crystal & symmetry & case & theory & result \\
\hline
MgMn$_{2}$Zn$_{3}$Se$_{6}$ & P$\bar{6}$2m & - & LDA & density of states within about 0.4 eV of the Fermi level 0.154 states/eV per atom; spin polarisation near the Fermi level 9.33 %; largest spin moment on one atom 4.190 μB \\
MoPt$_{2}$Si$_{3}$ & Pmc2$_{1}$ & - & PBEsol & density of states within about 0.4 eV of the Fermi level 0.221 states/eV per atom \\
ZrRh & Cmcm & - & LDA & density of states within about 0.4 eV of the Fermi level 0.596 states/eV per atom \\
La$_{3}$Pd$_{4}$Zn$_{4}$ & C2/m & substitutional Ga impurity at the Zn site, substituted fraction x = 1/12 & HSEsol & density of states within about 0.4 eV of the Fermi level 0.452 states/eV per atom \\